DFT results

r2SCAN ΔSCF on r2SCAN+rVV10 geometries run on adsorbate-free hexagonal La2O3(0001), C atom (bonded to O and Mo, and to La of the surface) of intact adsorbed Mo(CO)6, coverage 0.83 per nm² (remark: not checked against measurements; a bond of the surface opens) finished: initial-state part of the C 1s shift (relative to C bonded to O and Mo in gaseous hexacarbonylmolybdenum) = -1.02 eV